DFT results

Compound & Symmetry & System & Method & Remark & Surface energy [J m-2] \\
\hline
La3AuS6 (110) & P-1, No. 2 & 7.1 Å thick film & HISS+SOC & doubtful: it includes the strain energy of another functional's geometry & 0.58 \\
CaY4Rh5 & P4/mmm & (101) surface, 10.0 Å film & MS-B86bl & doubtful: it includes the strain energy of another functional's geometry & 1.74 \\
HfNi4P2 (001) & P4_2/mnm, No. 136 & 5.3 Å thick film & MACE-MPA-0 (machine-learned potential) & - & 1.96 \\
BaAg2InSn (100) & Imm2, No. 44 & 9.4 Å thick film & PET-MAD-S 1.6 (machine-learned potential) & - & 0.70 \\
YbCr2Si2 (100) & I4/mmm, No. 139 & 3.7 Å thick film & DFT (PBEsol) & - & 2.10 \\
Rh4Co & C2/m & (001) surface, 11.2 Å film & SevenNet-l3i5 (machine-learned potential) & - & 1.56 \\
Au4InSn2 & Pbam & (010) surface, 15.6 Å film & MS-PBEl & doubtful: it includes the strain energy of another functional's geometry & 0.57 \\
Ta2NbP3 (10-10) & R32, No. 155 & 4.9 Å thick film & r²SCAN+SOC & doubtful: it includes the strain energy of another functional's geometry & 2.44 \\
Ta2Mo2C3 & C2/m & (010) surface, 7.7 Å film & DFT (r2SCAN) & - & 3.26 \\
Y2RhSn & P21/m & (100) surface, 5.8 Å film & DFT-LDA & doubtful: it includes the strain energy of another functional's geometry & 1.12 \\
barium aluminum sulfide (100) & I422, No. 97 & 7.7 Å thick film & HSEsol+SOC & doubtful: it includes the strain energy of another functional's geometry & 0.25 \\
NbPt2 (110) & Immm, No. 71 & 6.8 Å thick film & MACE-MPA-0 (machine-learned potential) & - & 1.82 \\
Hf3Pt2NiAl3 (10-10) & P-62m, No. 189 & 18.3 Å thick film & DFT (r2SCAN) & - & 2.22 \\
ScNi2Sb (10-10) & P6_3/mmc, No. 194 & 10.9 Å thick film & SevenNet-l3i5 (machine-learned potential) & - & 1.57 \\
CsRbPdSe2 (100) & Imm2, No. 44 & 3.8 Å thick film & HISS & doubtful: it includes the strain energy of another functional's geometry & 0.46 \\
Ta3Nb2VC6 (010) & C2/m, No. 12 & 14.0 Å thick film & hybrid DFT (HSE06) & doubtful: it includes the strain energy of another functional's geometry & 3.43 \\